Computed values

With r2SCAN+rVV10, we obtain for free-standing defect-free graphene with one Rh adatom, at 2% biaxial tensile strain (remark: this method missed its lab check) a binding energy (at its deepest site, against the free atom, positive if bound) of 1.60 eV, an energy relative to the free atom (at the transition state for passing through) of 6.39 eV, an energy relative to bulk Rh (at its deepest site) of 4.18 eV and an energy relative to bulk Rh (at the transition state for passing through) of 12.18 eV.
With r2SCAN+rVV10, we obtain for tetragonal (P42/nmc) HfO2 with Ca on 3.12% of the cation sites and compensating vacancies on 1.56% of the O sites (clamped to the polar phase's (111) plane at -2% biaxial strain, in its own lowest orientation, one quasi-random Hf31CaO63 cell) (remark: this method missed its lab check; the tetragonal cell is distorted, and is tetragonal only on average) an energy relative to the polar Pca21 film of 26.6 meV per formula unit.
With transition-state theory on optB88-vdW//r2SCAN+rVV10 (no better than guessing on published processes), we obtain for the initial uptake of tricarbonyl(2,3-dimethylbutadiene)ruthenium after the inhibitor acetic acid (100 Pa; a layer with a one-molecule gap in each cell wherever it stays, which leaves SiOCH with none) on bare Cu(111) versus methylated amorphous SiO2 (a model of SiOCH), with 2.8 Si-CH3 and 1.4 OH per nm² (precursor at 10 Pa) (remark: r2SCAN+rVV10 missed its lab check on sticking probabilities; first steps on ideal surfaces, not a film's selectivity; one patch of a glass that a learned potential made; the limits are for a further step that takes 1 s or no time; the slab may have a lower form; this approach missed its lab check on selectivity; uptake on Cu(111) is rough; uptake on SiOCH may be too low) a lower limit of log10 of the uptake rate on Cu(111) over that on SiOCH (250 °C) of -10.8, a lower limit of log10 of the uptake rate on Cu(111) over that on SiOCH (350 °C) of -9.2, a upper limit of log10 of the uptake rate on Cu(111) over that on SiOCH (250 °C) of -8.9 and a upper limit of log10 of the uptake rate on Cu(111) over that on SiOCH (350 °C) of -6.7.
Calculations on near-interface H interstitial in Si4O5N2/Si(001) (d = 1.3 Å into Si from interface 1, 1-fold Si coordination for q = +1, 1-fold for q = -1) with HSE06 hybrid DFT (remark: one site in one model; includes a wider rearrangement of the stack; not converged with the cell's size; its depth differs with its charge; this method missed its lab check; includes rebonding) yield a mass-weighted displacement ΔQ between the charge states (+1/-1) of 7.2 amu^½ Å.
Calculations on the gas-phase reaction BeCl2 → BeCl + Cl with r2SCAN-D4//PBE0-D3(BJ) (remark: not checked against measurements) yield a bond dissociation enthalpy at 298 K of 530.0 kJ/mol.
Calculations on the reaction AsCl3(g) → AsCl2* + Cl* (dissociative adsorption) at two neighbouring rebonded atoms at a step's foot (bare Si and bare Si) on otherwise H-covered Si(001)-2×1 with rebonded SB steps (4.73 nm² cell) with rev-vdW-DF2//r2SCAN+rVV10 (remark: not checked against measurements) yield an adsorption energy before reaction (negative if bound) of -1.66 eV and a reaction energy (from the separated reactants to the product) of -3.24 eV.
Calculations on a Si dangling bond (backed by two Si and one O) near the interface of HfSiO4 on Si(001) (0.7 Å into the Si from interface 1, the upper (001) face of Si against HfSiO4, total charge 0, reaction: Si• + H2 → Si-H + H) with LC-ωPBE + transition-state theory with a kT/h prefactor (remark: one path at one site in one model; the released atom ends up bonded, not free; the same calculation in HSE06 missed its lab check) yield a log10 of the zero-point-corrected forward rate per second (at 125 °C) of 1.7 and a log10 of the zero-point-corrected forward rate per second (at 400 °C) of 6.5.
Calculations on amorphous indium gallium zinc oxide (In:Ga:Zn = 5:1:6 in atomic ratio) with interstitial hydrogen (number of atoms: 162, sample index: 7) with HSE06 (relaxed in HSE06) (remark: a learned potential made the glass; the activation energy is too high, to judge by measurements) yield a long-range migration barrier from the deepest site (charge +1) of 1.25 eV.
Calculations on gaseous NbCl5(CO) with PBE0-D3(BJ) yield a shortest Nb-Cl distance (centre to ligand) of 2.250 Å, a longest Nb-Cl distance (centre to ligand) of 2.320 Å, a Nb-C distance (centre to ligand) of 2.376 Å, an intrinsic atomic orbital charge on the central Nb of 1.23 e and a Bader charge on the central Nb of 2.47 e.
With RPBE//r2SCAN+rVV10, we obtain for the etch step (*O)3Si(NH2) + HF(g) + H2O(g) → (*O)2SiF(NH2) + *OH + H2O(g) (HF breaking the Si-O back bond, with H2O as the proton's relay) on SiO2(101) surface in the α-cristobalite phase with a silanol number of 4.9 OH/nm² (single silanols) (simulation cell of 1.63 nm²) (remark: r2SCAN+rVV10 missed its lab check on barriers) an activation barrier (from the adsorbed state) of 1.39 eV, a transition-state energy (relative to the separated reactants) of 0.68 eV and a reverse barrier (from the adsorbed products) of 0.04 eV.
Calculations on N migration by the interstitial mechanism in Pt (Fm-3m) with PBEsol on rescaled r2SCAN geometries (remark: the same calculation in r2SCAN missed its lab check on diffusivities; run without spin, though r2SCAN would give the crystal moments) yield a migration barrier for diffusion in three dimensions (without zero-point energy) of 1.76 eV and a migration barrier for diffusion in three dimensions (with zero-point energy from r2SCAN) of 1.72 eV.
Calculations on Rh incorporated on the Zr sublattice (Rh_Zr) in monoclinic zirconium dioxide (net magnetization 0 μB (q = -1), 1 μB (q = -2)) with DD-r2SCAN (remark: one charge is never the lowest (negative U); such barriers missed their lab check, and real ones can be far lower) yield a classical capture barrier from the configuration-coordinate curves (electron capture at charge -1) of 0.08 eV and a Marcus capture barrier (electron capture at charge -1) of 0.02 eV.